Simulation summary

| Compound | Space group | Functional | Result |
|---|---|---|---|
| Nb2WMo8 | C2/m | r2SCAN | bare conduction-electron plasma energy E_p 7.02 eV; lowest bare plasma energy over all polarisations 6.64 eV; lowest volume plasmon energy E_p 11.05 eV; −ε′/ε″ (633 nm) 0.06; solar absorptance of an opaque sample 34 %; visible light transmittance of a 10 nm film 14 % |
| Pd8Si2P | C2/m | r2SCAN | bare conduction-electron plasma energy E_p 4.59 eV; lowest bare plasma energy over all polarisations 3.52 eV; lowest volume plasmon energy E_p 17.35 eV; solar absorptance of an opaque sample 43 %; visible light transmittance of a 10 nm film 24 %; hyperbolic spectral bandwidth Δ(ħω) 0.00 eV |
| SrMnSbO6 | P312 | r²SCAN+U | bare conduction-electron plasma energy E_p 0.59 eV; lowest volume plasmon energy E_p 23.87 eV; solar absorptance of an opaque sample 84 %; visible light transmittance of a 10 nm film 91 %; hyperbolic spectral bandwidth Δ(ħω) 0.00 eV; average interband ε₂ between 800 and 2500 nm 4.9 |
| Ba2Cu3AlGe4 | P-4m2 | r2SCAN | bare conduction-electron plasma energy E_p 4.19 eV; lowest bare plasma energy over all polarisations 2.30 eV; lowest volume plasmon energy E_p 12.53 eV; solar absorptance of an opaque sample 46 %; visible light transmittance of a 10 nm film 34 %; hyperbolic spectral bandwidth Δ(ħω) 0.00 eV |
| AuZnSn2 | R3m | r2SCAN | bare conduction-electron plasma energy E_p 8.08 eV; lowest volume plasmon energy E_p 12.10 eV; −ε′/ε″ (633 nm) 0.71; solar absorptance of an opaque sample 22 %; visible light transmittance of a 10 nm film 15 %; hyperbolic spectral bandwidth Δ(ħω) 0.00 eV |
| PdAuZn4 | C2/m | r2SCAN | bare conduction-electron plasma energy E_p 7.71 eV; lowest bare plasma energy over all polarisations 6.86 eV; lowest volume plasmon energy E_p 12.88 eV; −ε′/ε″ (633 nm) 1.4; solar absorptance of an opaque sample 21 %; visible light transmittance of a 10 nm film 32 % |
| TlAgBiBr6 | P-31c | r²SCAN+rVV10 | bare conduction-electron plasma energy E_p 1.50 eV; lowest bare plasma energy over all polarisations 1.42 eV; lowest volume plasmon energy E_p 1.00 eV; interband transition threshold 0.36 eV; extent of the optically clear region above the plasmon energy 0.00 eV; solar absorptance of an opaque sample 82 % |
| Ba2PtZn3 | Fmmm | r2SCAN | bare conduction-electron plasma energy E_p 3.99 eV; lowest bare plasma energy over all polarisations 3.35 eV; lowest volume plasmon energy E_p 8.81 eV; −ε′/ε″ (633 nm) 0.95; solar absorptance of an opaque sample 37 %; visible light transmittance of a 10 nm film 46 % |
| LaPtAu11 | C2/m | r2SCAN | bare conduction-electron plasma energy E_p 4.45 eV; lowest bare plasma energy over all polarisations 3.22 eV; −ε′/ε″ (633 nm) 0.38; solar absorptance of an opaque sample 36 %; visible light transmittance of a 10 nm film 27 %; hyperbolic spectral bandwidth Δ(ħω) 0.00 eV |
| Nb2Ru3Al | Cmmm | r2SCAN | bare conduction-electron plasma energy E_p 3.78 eV; lowest bare plasma energy over all polarisations 2.12 eV; lowest volume plasmon energy E_p 16.00 eV; solar absorptance of an opaque sample 44 %; visible light transmittance of a 10 nm film 13 %; hyperbolic spectral bandwidth Δ(ħω) 0.00 eV |
| LaSc2Cu | P4/mmm | r2SCAN | bare conduction-electron plasma energy E_p 4.39 eV; lowest bare plasma energy over all polarisations 2.87 eV; lowest volume plasmon energy E_p 11.78 eV; −ε′/ε″ (633 nm) 0.49; solar absorptance of an opaque sample 35 %; visible light transmittance of a 10 nm film 26 % |
| La2ScPd3Sn4 | P-4m2 | r2SCAN | bare conduction-electron plasma energy E_p 3.31 eV; lowest bare plasma energy over all polarisations 1.48 eV; lowest volume plasmon energy E_p 12.79 eV; solar absorptance of an opaque sample 47 %; visible light transmittance of a 10 nm film 29 %; hyperbolic spectral bandwidth Δ(ħω) 0.00 eV |
| Ni8Si2Sb | C2/m | r2SCAN | bare conduction-electron plasma energy E_p 3.51 eV; lowest bare plasma energy over all polarisations 2.79 eV; lowest volume plasmon energy E_p 18.60 eV; −ε′/ε″ (633 nm) 0.09; solar absorptance of an opaque sample 42 %; visible light transmittance of a 10 nm film 27 % |
| Y2Co3Si | R-3m | r2SCAN | bare conduction-electron plasma energy E_p 3.19 eV; lowest bare plasma energy over all polarisations 2.74 eV; lowest volume plasmon energy E_p 15.83 eV; −ε′/ε″ (633 nm) 0.13; solar absorptance of an opaque sample 41 %; visible light transmittance of a 10 nm film 26 % |
| Ta5Nb3 | P4/mmm | r2SCAN | bare conduction-electron plasma energy E_p 8.37 eV; lowest bare plasma energy over all polarisations 8.05 eV; −ε′/ε″ (633 nm) 0.34; solar absorptance of an opaque sample 32 %; visible light transmittance of a 10 nm film 36 %; average interband ε₂ between 800 and 2500 nm 8.0 |
| Nb5Ru6Cu | Immm | r2SCAN | bare conduction-electron plasma energy E_p 2.74 eV; lowest bare plasma energy over all polarisations 2.47 eV; lowest volume plasmon energy E_p 10.68 eV; solar absorptance of an opaque sample 39 %; visible light transmittance of a 10 nm film 11 %; hyperbolic spectral bandwidth Δ(ħω) 0.00 eV |